{"formula": "hexagonal Cs1 F6 K1 V2", "sg": "P6_3/mmc, No. 194", "xc": "r2SCAN+U", "calculated least direct gap [eV]": 3.08}